According to r2SCAN, S8SbTa3 [P63mc, hexagonal] has an interband part of Im ε(ω) at a photon energy of 0.5 eV of 14, an interband part of Im ε(ω) at a photon energy of 0.75 eV of 8.8, an interband part of Im ε(ω) at a photon energy of 1 eV of 3.0, an interband part of Im ε(ω) at a photon energy of 1.25 eV of 4.2, an interband part of Im ε(ω) at a photon energy of 1.5 eV of 7.8 and an interband part of Im ε(ω) at a photon energy of 2 eV of 11. According to r2SCAN, Ag14AuBi [Amm2, orthorhombic] has a DOS at the Fermi level of 0.28 per eV per atom. According to r²SCAN+U, La2MnO6V [P21/c, monoclinic] has an average Bader volume of La of 17.6 Å³, an average Bader volume of Mn of 8.9 Å³, an average Bader volume of V of 6.8 Å³ and an average Bader volume of O of 12.3 Å³. At the r2SCAN level, ErNa2O8PW [Ibca, orthorhombic] shows an E(VB) − E(VB−1) of 0.00 eV. At the HSE06 level, CsLiCdBr4 [P21/m] shows a calculated Eg of 4.19 eV. According to r²SCAN+rVV10, AgCsKP [P21/m, monoclinic] has a distance between the nearest silver and phosphorus atoms of 2.44 Å, a distance between the nearest potassium and phosphorus atoms of 3.38 Å and a distance between the nearest cesium and potassium atoms of 3.53 Å. According to r2SCAN, C4IrY3 [C2/m, monoclinic] has an interband part of Im ε(ω) at a photon energy of 3 eV of 9.3 and an interband part of Im ε(ω) at a photon energy of 5 eV of 5.6. At the r²SCAN+rVV10 shifted to the HSE06 gap level, ordered Rb0.25K0.5Na0.25Br [Cmcm, orthorhombic] shows a static refractive index n(0) of 1.60, an electronic contribution to the dielectric constant of 2.57, a refractive index at 589 nm of 1.63, a zero-frequency electronic birefringence Δn(0) of 0.007, a birefringence (λ = 589 nm) of 0.007 and a Vd of 37. According to r²SCAN+rVV10, C18H28CuF2N4O6 [P-1, triclinic] has an electron effective mass mn* (density of states) of 13 mₑ, an effective conduction band density of states (300 K) of 1.2e+21 per cm³, an energy distance to the next-lowest conduction band with the same spin orientation of 0.53 eV, an energy offset to the CBM of the other spin channel of 0.53 eV, a hole density-of-states effective mass of 11 mₑ and a valence-band effective DOS at 300 K of 9.5e+20 per cm³. At the r2SCAN level, CaGe2PdPt [P4/nmm, tetragonal] shows a DOS at the Fermi level of 0.43 per eV per atom. At the r²SCAN+rVV10 level, C10H16Cu3N10Zn [P-1, triclinic] shows a B0 of 21 GPa. According to r²SCAN + SOC, LiMgP [Pnma, orthorhombic] has a spin-orbit split-off energy of 0.051 eV, a valence-band spin-splitting energy of 0.00 meV, a k-linear spin-splitting coefficient of the valence band of 0.00 eV Å, a spin-orbit-induced spin splitting in the conduction band of 0.00 meV and a linear spin-splitting coefficient of the conduction band of 0.00 eV Å.